Task: estimate the r²SCAN+rVV10 result for PtLaPO (I4/mmm).
Answer: E_f -2.14 eV per atom

Q: What does r²SCAN+U give for V₈LiO₁₂ (Cc)?
A: The E_f is -2.46 eV per atom.

Q: What does r²SCAN+rVV10 give for PtAg₃SbTe₄ (P2₁/c)?
A: The E_f is -0.18 eV per atom.

Q: What does r2SCAN give for Mn₆TaTi (Fm3̄m)?
A: The E_f is 0.01 eV per atom.

Q: What does r2SCAN give for Al2WN4 (R-3)?
A: The E_f is -1.08 eV per atom.

Task: estimate the r²SCAN+U result for VNiF₄ (I4/mmm).
Answer: E_f -2.45 eV per atom

Q: What does r2SCAN give for MgNb2Si (Pmc21)?
A: The E_f is -0.45 eV per atom.

Q: What does r2SCAN give for Zr₄Sb₂O₁₁ (C2/c)?
A: The E_f is -3.02 eV per atom.

Q: What does r²SCAN+U give for Rh₄GaFeCu₄O₁₁ (P3m1)?
A: The E_f is -1.10 eV per atom.

Task: estimate the r2SCAN result for In₂CaTe₄ (P4/nbm).
Answer: E_f -0.83 eV per atom

Q: What does r2SCAN give for SnSc₂O₅ (P1̄) (NSP calculation)?
A: The E_f is -3.02 eV per atom.

Q: What does r²SCAN+rVV10 give for VSbF₈ (Imm2)?
A: The E_f is -2.69 eV per atom.

Q: What does r2SCAN give for HfY₃SrN₅ (P2₁/m)?
A: The E_f is -1.80 eV per atom.

Q: What does r²SCAN+rVV10 give for chalcopyrite cadmium tin arsenide?
A: The E_f is -0.18 eV per atom.
In experiments on it, the formation enthalpy is -60.7 kJ/mol.

Task: estimate the r2SCAN result for tantalum arsenide (TaAs) (P6̄m2).
Answer: E_f -0.64 eV per atom

Task: estimate the HSE06 result for Ni₄SrO₈ (R3̄m).
Answer: E_f -1.26 eV per atom

Q: What does r2SCAN give for ZrPtCu₂O₅ (C2)?
A: The E_f is -1.49 eV per atom.

Q: What does r2SCAN give for Ti4Cr2SiC5 (P63/mmc)?
A: The E_f is -0.70 eV per atom.

Q: What does r2SCAN give for Ti2CuSn (Pmmn)?
A: The E_f is -0.26 eV per atom.

Task: estimate the r2SCAN result for Y₄B₃ (Pmmm).
Answer: E_f -0.38 eV per atom

Q: What does r²SCAN+rVV10 give for ScS₂ (C2/c)?
A: The E_f is -1.81 eV per atom.

Task: estimate the r2SCAN result for Ba3WAs4 (P-421c).
Answer: E_f -0.94 eV per atom

Q: What does r²SCAN+U give for TiGaSc₂O₆ (P31m)?
A: The E_f is -3.26 eV per atom.

Task: estimate the r2SCAN result for CuGeC (P3̄m1).
Answer: E_f 0.65 eV per atom

Q: What does r²SCAN+rVV10 give for calcium arsenide (Ca₃As₂) (P3̄m1)?
A: The E_f is -1.36 eV per atom.

Q: What does r²SCAN+rVV10 give for PdLa₂S₅ (Pbam)?
A: The E_f is -1.68 eV per atom.

Task: estimate the r²SCAN+rVV10 result for Zr₃InN₅ (P1̄).
Answer: E_f -1.43 eV per atom

Task: estimate the r2SCAN result for WReN2 (P63/mmc).
Answer: E_f -0.20 eV per atom

Q: What does r2SCAN give for TaV5C3 (C2/m)?
A: The E_f is -0.48 eV per atom.

Task: estimate the r²SCAN+U result for Mo₂MgO₄ (Fd3̄m).
Answer: E_f -2.25 eV per atom

Task: estimate the r²SCAN+U result for Ti₉Fe₂₁O₄₀ (P1).
Answer: E_f -2.19 eV per atom

Task: estimate the r2SCAN result for Ga₄Ge₃ (Pm).
Answer: E_f 0.05 eV per atom